zinc-blende ZnS (No. 216), vacant S site, net spin 1 μB at charge +1 and 0 μB at charge 0; DD-r2SCAN + one-dimensional multiphonon theory with HSE06 coupling (remark: one charge is never the lowest (negative U); one vibration describes it poorly; from an extrapolated curve; other routes probably dominate; such values missed their lab check badly, and real capture can be far faster); direct nonradiative multiphonon hole capture cross section at T = 300 K, initial charge state 0: 2.1e-15 cm²
clean (110)-oriented In$_{0.5}$Ga$_{0.5}$As surface, O atom (bonded to C, and to Ga of the surface; accepting an H bond from O) of intact adsorbed acetylacetone (enol), coverage 0.69 per nm²; HSE06 ΔSCF on r2SCAN+rVV10 geometries (remark: not checked against measurements; the alloy is an ordered stand-in; less sure, as electrons probably drifted into a level that the hole pulls down); ΔBE(O 1s) relative to gas-phase acacH (O bonded to C): 0.20 eV
polar Pca2₁ phase of Hf$_{0.5}$Zr$_{0.5}$O$_2$ with 9.38 cat.% La and 9.38 cat.% V, stress-free, one quasi-random Hf13Zr13La3V3O64 cell, single domain, axis 1 the long one and 3 along the polarization as counted from fluorite; r2SCAN (remark: not checked against measurements; the polar phase is strongly distorted); elastic constant C$_{44}$: 63 GPa; elastic constant C$_{55}$: 13 GPa; elastic constant C$_{66}$: 61 GPa
amorphous indium-gallium oxide (1:5 In:Ga), O atom (bonded to 4 Ga; to 3 Ga without the defect; 4.00 Å from the defect) at an O vacancy with one H 3.2 Å away (charge -1; as H on metal; the missing O was bonded to 3 Ga; the metals nearest to the vacant site are Ga at 1.6 Å, In at 1.8 Å, Ga at 2.1 Å, Ga at 3.1 Å and Ga at 3.4 Å); r2SCAN (remark: not checked against measurements; a learned potential made the glass; metals trap two of the electrons, and in HSE06 such forms are almost never as stable as charge +1; without the cell's charged background, about 0.2 eV higher per unit of positive charge; with the core hole its sign may differ); initial-state contribution to the O 1s binding energy shift from the average over O atoms in the defect-free film: 0.41 eV; initial-state O 1s core-level shift (CLS) from the same atom's binding energy in the pristine structure: 0.51 eV